Calculated properties

bare (110) surface of rutile SnO2, etch step *SnF2 + HF(g) → *SnF2-F + H (on 1 O) (HF splitting its H-F bond; once the site has reacted with 2 HF), supercell cross-section 1.29 nm² | r2SCAN+rVV10 (remark: not checked against measurements; sensitive to the slab's thickness) | reaction energy (from the separated reactants to the product): 0.41 eV
otherwise H-covered Si(001)-2×1, reaction InCl3(g) → InCl2* + Cl* (dissociative adsorption) at neighbouring atoms of two dimers in one row (bare Si and bare Si), 2.36 nm² cell | ωB97M-V//r2SCAN+rVV10 (remark: not checked against measurements) | reaction energy (from the separated reactants to the product): -3.60 eV
reaction Rh(acac)(cod)* + O* → Rh(cyclo[CH2CH2CHCHCH2CHCHCH])(acac)* + OH* on Rh(100), acac: acetylacetonate, cod: 1,5-cyclooctadiene | r2SCAN+rVV10//rev-vdW-DF2 (remark: this method puts whole depositions too far uphill) | reaction energy (each species adsorbed separately): -0.35 eV
the reaction Si3H8* → SiH3SiHSiH3* + H* on Si-terminated Mo3Si(110) precovered with 3.7 PF3 per nm², 1.35 nm² cell | optB88-vdW//rev-vdW-DF2 (remark: not checked against measurements; the layer rearranges into a higher form than its reference, and a lower one may exist) | reaction energy (each species adsorbed separately): -0.19 eV
decomposition of chemisorbed or physisorbed HfHCl2 to surface-bound HfCl2 and H on Hf/N-terminated HfN(100) | rev-vdW-DF2 (remark: this method puts whole depositions too far uphill) | reaction energy (each species adsorbed separately): 0.36 eV
F-covered amorphous HfO2 (6.7 F atoms/nm²), etch step *HfF4 + HF(g) → *HfF4-F + H (on 1 O), where F is shared with Hf (HF splitting its H-F bond), seven-coordinate hafnium site, initial bond distances 1.96, 2.03, 2.03 Å to oxygen and 2.16, 2.18, 2.25, 2.43 Å to fluorine, 1.19 nm² cell | HSE06-D3(BJ)//r2SCAN+rVV10 (remark: not checked against measurements; one patch of a glass that a learned potential made; one site of one small amorphous model; other bonds change too; the product isn't quite the equation's; the surface is metastable, as it has a lower form) | reaction energy (from the separated reactants to the product): -0.78 eV
CH3OH(ad) → CH3O(ad) + H(ad) on EtCp/Mo(110) (EtCp precoverage 2.3 × 10¹⁴ cm⁻²), cell cross-section 1.75 nm^2 | optB88-vdW//rev-vdW-DF2 (remark: not checked against measurements) | reaction energy (each species adsorbed separately): -1.47 eV
the reaction CH3CO* → CH3C* + O* on Ir(100) | optB88-vdW//rev-vdW-DF2 (remark: not checked against measurements) | reaction energy (each species adsorbed separately): -0.07 eV